Co2ZrSi2 (space group I4/mmm), P = 10 GPa by PET-OMAD-S (machine-learned potential) => bulk modulus 228 GPa
Ga2PAs (space group R-3m), at the lattice parameters of Al2PAs by DFT-PBEsol => bulk modulus 104 GPa
TiAg2In (space group Fm-3m) by DFT-PBEsol => bulk modulus 120 GPa
TiMo2Al (space group P4/mmm) by DFT (r2SCAN) => bulk modulus 167 GPa
ZrNbMoC2 (space group R3m) by PET-OMat-S (machine-learned potential) => bulk modulus 207 GPa
SrPd2As2 (space group I4/mmm) by DFT-PBEsol => bulk modulus 92 GPa
ZnTe (zinc telluride), biaxial ε_∥ = +1.5%, (001) plane by DFT-PBEsol => bulk modulus 49 GPa; vs lab value: unstrained ZnTe (cubic ZnS type, F-43m): bulk modulus = 51 GPa (mean cation polyhedral modulus, equals crystal's by symmetry)
rock-salt BaTe (space group Fm-3m) by rev-vdW-DF2 => bulk modulus 30 GPa; vs lab value: bulk modulus = 29.4 GPa (high-pressure x-ray diffraction)
anti-CdCl2-type caesium oxide (space group R-3m), P = 3 GPa by DFT-PBEsol => bulk modulus 31 GPa
InGa3Sb4 (space group P-43m) by DFT-PBEsol => bulk modulus 49 GPa
tetragonal zirconium dihydride by PET-OMAD-S (machine-learned potential) => bulk modulus 128 GPa; vs lab value: bulk modulus = 125 GPa
AlBNP (space group R3m), +4.5% shear strain between [1-100] and [0001] by PBE+D3(BJ) => bulk modulus 172 GPa